Computed values

| Compound | Space group | Case | Theory | Remark | ΔE_rxn per atom removed (overall reaction) [eV] |
|---|---|---|---|---|---|
| bulk crystalline PbF₂ | Fm-3m | etch reaction PbF2(s) + pyridine(g) → PbF2(py)(g) (py = pyridine) | ωB97M-V//r²SCAN+rVV10 | only r2SCAN+rVV10 has a lab check's verdict | 1.59 |
| anatase TiO₂(101) fluorinated to 10.3 F per nm² | - | reaction Ti* + 4 F* + 4 H2(g) → Ti vacancy + TiH4(g) + 4 HF(g) at a top Ti atom (originally bonded to 4 O and 2 F), 1.16 nm² surface cell | RPBE//r²SCAN+rVV10 | r2SCAN+rVV10 missed its lab check on which materials etch | 9.91 |
| bulk crystalline MnCl₂ | R-3m | etch reaction MnCl2(s) + H2(g) → MnHCl(g) + HCl(g) | RPBE//r²SCAN+rVV10 | only r2SCAN+rVV10 has a lab check's verdict | 2.51 |
| ScF₃(100) surface at a six-coordinate site | - | reaction Sc* + 3 F* + 2 Si(CH3)3(OCH3)(g) → Sc vacancy + ScF(OCH3)2(g) + 2 SiF(CH3)3(g) at a top Sc atom (originally bonded to 6 F), 1.62 nm² surface cell | r²SCAN+rVV10 | this method missed its lab check on which materials etch; includes a rearrangement of the surface; the vacancy's form may be peculiar to r2SCAN+rVV10 | 4.52 |